Simulation summary

Formula & Symmetry & Case & Theory & Result & expt. \\
\hline
tetragonal Zn$_2$NiO$_4$ & P4$_1$22, No. 91 & - & DFT (r2SCAN) & formation energy per atom -1.35 eV per atom & - \\
cubic CaMgSe$_2$ & Fd$\bar{3}$m, No. 227 & - & r2SCAN+rVV10 & magnetization M 0.00 μB per atom & - \\
CsCl-type PdAl & - & - & DFT (r2SCAN) & crystallographic density D$_x$ 7.80 g/cm^3; ΔE vs. competing phases 35 meV/atom; cohesion energy 4.74 eV per atom; D(E$_F$) 0.30 per eV per atom & density = 7.812 g/cm³ (cubic, phase stable above 1128 K, X-ray) \\
triclinic CoTi$_3$O$_7$ & P$\bar{1}$, No. 2 & - & DFT (r2SCAN) & shear modulus μ 80 GPa; Young's modulus E 211 GPa & - \\
GeSb2Te4 & R3m & (0001) surface & r2SCAN+rVV10 & surface energy σ 0.17 J/m^2 & - \\
Al8C3N4 & Cm & - & hybrid DFT (HSE06) & calculated smallest valence-to-conduction band separation at the same k-point 3.03 eV & - \\
tetragonal Zn$_{14}$AuInS$_{16}$ & I$\bar{4}$2m, No. 121 & - & r2SCANh & cell volume per atom 20.1 Å^3/atom & - \\
LiLa6Al3Se14 & P3 & - & DFT (r2SCAN) & cell volume per atom 26.0 Å^3/atom & - \\
monoclinic In$_2$Ga$_3$AlAs$_6$ & Pc, No. 7 & - & hybrid DFT (HSE06) & calculated electronic band gap 1.26 eV & - \\
triclinic Bi$_2$Ti$_5$Sn$_{17}$O$_{48}$ & P1, No. 1 & - & r2SCANh & magnetization M 0.00 μB per atom & - \\
monoclinic Cs$_{20}$BiAs$_3$S$_{16}$F$_8$ & Cm, No. 8 & - & HSEsol & formation energy per atom -1.52 eV per atom & - \\
Na23Nb8O32 & P1 & - & hybrid DFT (HSE06) & calculated electronic band gap 2.39 eV & - \\
(001) tetragonal La$_2$PrInSbAs$_2$ surface & P4/nmm, No. 129 & slab: large & BEEF-vdW, on RPBE's structures & H adsorption energy (BEEF-vdW) 0.84 eV; BEEF-vdW adsorption energy of CO -0.49 eV; difference in adsorption energies (H minus CO) at the BEEF-vdW level 1.33 eV & - \\
BaLaAlTiO6 & F-43m & - & DFT (r2SCAN) & shear modulus μ 121 GPa; Young's modulus E 299 GPa & - \\
BaAl3Si & P4/nmm & - & DFT (r2SCAN) & magnetization M 0.00 μB per atom & - \\
monoclinic Ge$_3$Mo$_2$O$_{12}$ & C2/c, No. 15 & - & hybrid DFT (HSE06) & calculated smallest valence-to-conduction band separation at the same k-point 3.89 eV; calculated band-gap energy (incl. SOC) 3.86 eV & - \\